polar Pca2₁ Hf₀.₅Zr₀.₅O₂ containing Y on 6.25% of cation sites together with compensating O-site vacancies on 1.56% of O sites, film orientation (001), -1% biaxial strain, Hf₁₅Zr₁₅Y₂O₆₃ simulation cell, one quasi-random structure by DFT-r2SCAN (remark: not checked against measurements) → mean static k value at fixed strain 22.7, ε_zz^S (static, z along the film normal) 24.8, mean optical dielectric constant 4.80, ε_aa(0) at fixed strain, a being the long axis 19.7, b-axis static k value at fixed strain 23.6, static dielectric constant along the polar c axis at fixed strain 24.8
wurtzite AlN with 12.5% Sc on the cation sublattice, unstressed, one Al₄₂Sc₆N₄₈ SQS, +P to −P along the lowest unconstrained path located, 48 f.u. switched by r2SCAN+rVV10 (remark: not checked against measurements) → barrier height for polarization switching 79.8 meV per formula unit
Ir_5 supported on α-cristobalite SiO₂(101) at a surface NH₂ coverage of 4.9 nm⁻² by r2SCAN+rVV10 (remark: the surface is metastable, as it has a lower form; this method missed its lab check; reactions weren't searched for, so a lower one may exist) → energy of the surface-bond-breaking configuration relative to the lowest-energy intact configuration -0.93 eV
3C-silicon carbide (space group F-43m), complex formed by a vacant carbon site and boron substituting for carbon, ground-state configuration in each charge state by DD-r2SCAN (remark: not checked against measurements) → P_min (q = 0), lowest principal value of the elastic dipole tensor P_ij (P > 0 for expansion) -0.8 eV, intermediate eigenvalue of the elastic dipole tensor in charge state 0 (positive for lattice expansion) 1.4 eV, largest eigenvalue of the defect force-dipole tensor at charge 0 (positive when the defect expands the lattice) 14.4 eV